DFT results

ZnInGaO4 (R3m, no. 160), substitutional Hf impurity at the Zn site (HfZn), ordered model, q = +2, n_def = 1×10²⁰ cm⁻³, without phonon-carrier scattering by PBEsol (partly with r2SCAN force constants) + T-matrix and Boltzmann transport (remark: the same calculation in r2SCAN missed its lab check on dopants that give free carriers; the real, disordered material conducts heat much less well) => average inverse relaxation time for phonon-defect scattering at 1.5 THz (mass term only) 3.8 ns⁻¹